Simulation summary

DFT-PBEsol gives rhombohedral NaNCO (R3m) a hole conductivity effective mass (directional harmonic mean) of 2.442 m₀, an elastic tensor component C11 of 35.15 GPa, an elastic tensor component C12 of 13.12 GPa, an elastic tensor component C13 of 20.41 GPa and an elastic tensor component C33 of 90.89 GPa. DFT (LDA) predicts that 3C-SiC (-3.6% biaxial strain in the (001) plane) has a hole conductivity effective mass (directional harmonic mean) of 0.540 m₀, a strain energy of 39.37 meV/atom and a mean in-plane stress σ∥ (positive = tensile) of -18.22 GPa. Experiment gives unstrained SiC (3C, F-43m) a hole mass of 0.45 m_e. DFT-PBEsol gives rock-salt CaO (+2.4% biaxial strain in the (001) plane) a hole conductivity effective mass (directional harmonic mean) of 0.830 m₀, a strain energy of 10.87 meV/atom and a mean in-plane stress σ∥ (positive = tensile) of 5.270 GPa. DFT-PBEsol gives RbKF2 (P4/mmm) (remark: doubtful) a hole conductivity effective mass (directional harmonic mean) of 2.323 m₀. WC gives cubic BAs (+1.2% biaxial strain in the (111) plane) a hole conductivity effective mass (directional harmonic mean) of 0.231 m₀. optB88-vdW predicts that hexagonal BN (P-6m2) (-4.5% biaxial strain in the (0001) plane) (remark: doubtful) has a hole conductivity effective mass (directional harmonic mean) of 0.868 m₀. DFT-r2SCAN predicts that zinc-blende CdTe (+3.6% biaxial strain in the (001) plane) has a hole conductivity effective mass (directional harmonic mean) of 0.193 m₀, a strain energy of 10.00 meV/atom and a mean in-plane stress σ∥ (positive = tensile) of 1.279 GPa. When unstrained CdTe (zincblende, F-43m) is measured, the hole mass is 0.66 m_e. DFT-PBE predicts that tetragonal CaC2 (I4/mmm) (at 15 GPa) (remark: doubtful) has a hole conductivity effective mass (directional harmonic mean) of 2.068 m₀. PBE+D2 gives C (Fd-3m) (+1.6% uniaxial strain along [001]) a hole conductivity effective mass (directional harmonic mean) of 0.342 m₀, a strain energy of 4.642 meV/atom and a longitudinal stress in uniaxial tension (+) or compression (−) of 16.55 GPa. In experiments on unstrained C (diamond, Fd-3m), the hole mass is 1.1 m_e (300 K). DFT-PBE gives wurtzite CdS (P63mc) (at 4 GPa) a hole conductivity effective mass (directional harmonic mean) of 0.351 m₀. As measured, CdS (P63mc) at ambient pressure has a hole mass of 0.8 m_e (density-of-states). optB88-vdW gives tetragonal AlGaP2 (P-4m2) (+1.2% biaxial strain in the (110) plane) a hole conductivity effective mass (directional harmonic mean) of 0.254 m₀, a strain energy of 2.436 meV/atom and a mean in-plane stress σ∥ (positive = tensile) of 1.489 GPa. WC predicts that antifluorite K2Te (+2% uniaxial strain along [001], other dimensions held) (remark: doubtful) has a hole conductivity effective mass (directional harmonic mean) of 7.321 m₀. PBEsol+D3 gives Ga2AlN3 (I-4m2) a hole conductivity effective mass (directional harmonic mean) of 0.459 m₀. GLLB-SC gives antifluorite Na2S (Fm-3m) (at 4 GPa) (remark: doubtful) a hole conductivity effective mass (directional harmonic mean) of 1.332 m₀. PBEsol+D3 gives tetragonal Al3SbAs2 (I-4m2) a hole conductivity effective mass (directional harmonic mean) of 0.210 m₀. DFT-PBE predicts that cubic K3CsBr4 (Pm-3m) (remark: doubtful) has a hole conductivity effective mass (directional harmonic mean) of 1.296 m₀.